Simulation summary

Crystal, Symmetry, Functional, Result
SiPb, I4̄m2, PW91, average DOS within approximately ±0.2 eV of the Fermi level 0.493 states/eV per atom; mean magnitude of the group velocity on the Fermi surface 11.36 10⁵ m/s
ZrMoN₂, P3m1, r²SCAN+rVV10, average DOS within approximately ±0.2 eV of the Fermi level 0.482 states/eV per atom